Calculated properties

1. Zn4TeSSe2 (P3m1), +2% equibiaxial strain in (0001): PET-OMAD-S (machine-learned potential) elastic strain energy 6.545 meV atom⁻¹, mean in-plane normal stress in the tension-positive convention 2.246 GPa
2. InZnScO4 (R3m), +1% equibiaxial strain in (0001): MACE-MPA-0+D3(BJ) (machine-learned potential) elastic strain energy 2.269 meV atom⁻¹, mean in-plane normal stress in the tension-positive convention 2.774 GPa
3. SnSiO4 (Cmmm), +0.5% uniaxial deformation along [100]: rigid-ion Morse (force field) elastic strain energy 0.242 meV atom⁻¹, uniaxial stress σ (positive in tension) 1.536 GPa
4. Co9Mo (P-6m2), +1.6% equibiaxial strain in (0001): EAM (force field) elastic strain energy 5.416 meV atom⁻¹, mean in-plane normal stress in the tension-positive convention 4.455 GPa
5. W6Ta (I4/mmm), -0.75% equibiaxial strain in (001): EAM (force field) elastic strain energy 2.837 meV atom⁻¹, mean in-plane normal stress in the tension-positive convention -3.775 GPa
6. scandium orthoaluminate (Cm), (100)-plane biaxial strain: +2%, cell clamped out of plane: SevenNet-l3i5+D3(BJ) (machine-learned potential) elastic strain energy 6.902 meV atom⁻¹, mean in-plane normal stress in the tension-positive convention 4.982 GPa
7. Pb5S3Te2 (R-3m), +1.6% equibiaxial strain in (0001): MACE-MPA-0 (machine-learned potential) elastic strain energy 2.815 meV atom⁻¹, mean in-plane normal stress in the tension-positive convention 0.922 GPa
8. NbTaAl2O8 (Cm), +2% equibiaxial strain in (010): MACE-MPA-0 (machine-learned potential) elastic strain energy 8.959 meV atom⁻¹, mean in-plane normal stress in the tension-positive convention 5.613 GPa
9. boron nitride (P-6m2), +2% equibiaxial strain in (0001): DFT (LDA) elastic strain energy 23.09 meV atom⁻¹, mean in-plane normal stress in the tension-positive convention 20.29 GPa
10. MnFeNi2 (Pmmm), -2.4% biaxial strain in the (001) plane: MEAM (force field) elastic strain energy 12.84 meV atom⁻¹, mean in-plane normal stress in the tension-positive convention -7.487 GPa
11. GeSi3 (Cmcm), +4.5% uniaxial deformation along [001]: DFT-r2SCAN elastic strain energy 20.12 meV atom⁻¹, uniaxial stress σ (positive in tension) 6.814 GPa
12. calcite-type aluminium orthoborate (R-3c), +1.5% equibiaxial strain in (0001): DFT-PBEsol elastic strain energy 6.042 meV atom⁻¹, mean in-plane normal stress in the tension-positive convention 8.453 GPa
13. Si8Ge7C (F-43m), +2% equibiaxial strain in (001): PET-MAD-S 1.6 (machine-learned potential) elastic strain energy 7.112 meV atom⁻¹, mean in-plane normal stress in the tension-positive convention 2.819 GPa
14. HgCdTe2 (P-4m2), +2% strain along the [100] axis, no transverse cell relaxation: DFT-PBEsol elastic strain energy 2.443 meV atom⁻¹, uniaxial stress σ (positive in tension) 1.236 GPa
15. Zn3Cd4MgO8 (Pm), +1.2% uniaxial deformation along [001]: SevenNet-0 (machine-learned potential) elastic strain energy 0.504 meV atom⁻¹, uniaxial stress σ (positive in tension) 0.937 GPa
16. AlGaAsSb (Pmm2), -3% equibiaxial strain in (001): DFT-PBE elastic strain energy 14.65 meV atom⁻¹, mean in-plane normal stress in the tension-positive convention -2.994 GPa